[HISS] (100) HfNb₂CN₂ surface (No. 107), 9.4 Å thick film: theoretical Eg = 0.00 eV
[HISS] WCr4Al (F-43m), neutral W-on-Cr antisite, 24-atom cell: density of states within about 0.4 eV of the Fermi energy = 0.342 states/eV per atom
[r²SCAN] (100) Rh₂PtIn surface (No. 139), 8.0 Å thick film: theoretical Eg = 0.00 eV
[GGA-PBEsol] ZrTiSi (No. 157), neutral Si_Ti defect, 27 atoms/cell: density of states within about 0.4 eV of the Fermi energy = 0.680 states/eV per atom
[PET-OMAD-S (machine-learned potential)] YZrB₄ (No. 191), neutral Zr_Y defect, 24 atoms per supercell, pure elements as reference: defect formation enthalpy ΔHf = -0.98 eV
[GGA-PBEsol] Pb6STe5 (P-3m1) (remark: without LO-TO splitting): highest Γ-point phonon frequency = 181 cm⁻¹
[r²SCAN] Mo₂RuNi (No. 123), Cu_Ni defect, 1 out of 8: length of lattice vector a = 3.788 Å, c-axis lattice parameter = 3.831 Å, average distance from the dopant site to its 12 nearest neighbors = 2.703 Å, relative change in mean atomic volume = 0.265 %
[PET-OMat-S (machine-learned potential)] Fe₅Pt₄Pd (No. 10): volume per atom = 13.0 Å^3/atom
[GGA-PBEsol] Cs₄KLiFe₂F₁₂ (No. 166): largest atomic spin magnetic moment = 4.005 Bohr magnetons
[DFT-LDA] (101) Zr₂Ir surface (No. 140), 10.6 Å thick film (remark: doubtful: it includes the strain energy of another functional's geometry): surface energy per unit area = 2.05 J m-2
[revTPSS] GeSeTe (No. 24): median optical transition energy E_med = 3.602 eV
[PBEsol+U+D3(BJ)] Li₅AgO₄ (No. 12) (remark: doubtful): mh* (harmonic average over directions) = 3.903 mₑ